Calculations on SrLa2Se4 (space group I-42d) with DFT-HSE06 yield a formation energy of -2.29 eV per atom.